DFT results

When Ca4CuAg (C2/c, no. 15) is calculated with r2SCAN meta-GGA, the lightness (L*) is 89, the a* (CIELAB colour) is -3, the CIELAB yellow-blue coordinate b* is 9 and the chroma in the CIE L*a*b* colour space is 9.
When La2RhIr3As4 (P-4m2) is calculated with r2SCAN meta-GGA, the Fermi-level DOS projected onto La 5d orbitals (per eV per La atom) is 0.56, the Fermi-level DOS projected onto La 4f orbitals (per eV per La atom) is 0.11, the Fermi-level DOS projected onto Rh 4d orbitals (per eV per Rh atom) is 0.75, the Fermi-level DOS projected onto Ir 5d orbitals (per eV per Ir atom) is 0.50, the Fermi-level DOS projected onto As 4s orbitals (per eV per As atom) is 0.039 and the Fermi-level DOS projected onto As 4p orbitals (per eV per As atom) is 0.29.
We ran r²SCAN+U on Sr2NiWO6 (I4/m) and found that its formation energy from the elements is -2.63 eV per atom.
When Co3RuAl4 (P4/mmm, no. 123) is calculated with r2SCAN meta-GGA, the d(log moment)/d(log volume) is 5.87 and the hydrostatic bulk modulus is 180 GPa.
We ran r2SCAN meta-GGA on Zr10RhSb5 (I422, no. 97) and found that its mean Bader basin volume V_Bader of Zr is 17.5 Å^3, its mean Bader basin volume V_Bader of Rh is 24.5 Å^3 and its mean Bader basin volume V_Bader of Sb is 29.6 Å^3.
We ran GW (G₀W₀@r²SCAN) on monazite-type calcium sulfate (P2_1/c, no. 14) and found that its computed minimum vertical gap between the valence and conduction bands is 9.77 eV, its QP weight at the VBM is 0.81 and its quasiparticle renormalization factor Z at the CBM is 0.87.
We ran HSE06 hybrid DFT on NaAcO2 (I4_1/amd, no. 141) and found that its computed minimum vertical gap between the valence and conduction bands is 3.57 eV, its computed electronic band gap Eg with SOC included is 3.23 eV and its computed minimum vertical band gap in the presence of SOC is 3.23 eV.
When Ba4RhI2Cl (P2/m, no. 10) is calculated with r²SCAN+rVV10, the absorption cross section per unit volume of a small sphere in water from 400 to 700 nm is 17 μm²/μm³ and the absorption cross section per unit volume of a small sphere in water from 700 to 1350 nm is 12 μm²/μm³.
We ran r2SCAN meta-GGA on V2CuSb3 (P-4m2, no. 115) and found that its intensity reflection coefficient at 450 nm is 54 %, its intensity reflection coefficient at 550 nm is 52 %, its intensity reflection coefficient at 633 nm is 49 % and its intensity reflection coefficient at 650 nm is 49 %.
When BaAl4Se7 (Pc) is calculated with r²SCAN+rVV10, the electron effective mass in a direction tilted 3 degrees from the perpendicular to the ab plane is 0.39 m_e, the me* at 3° from a is 0.43 m_e and the electron effective mass along b is 0.59 m_e.
When Tl5Ag3(P2S6)2 (C2/c, no. 15) is calculated with r²SCAN+rVV10, the electron m* at 15° relative to the c axis is 0.68 m_e, the conduction-band effective mass 15° off the bc-plane normal is 1.4 m_e and the electron effective mass along b is 2.0 m_e.
We ran r2SCAN meta-GGA on SrIn (Pmma, no. 51) and found that its ρλ product along the least favorable axis is 37.1 ×10⁻¹⁶ Ω m².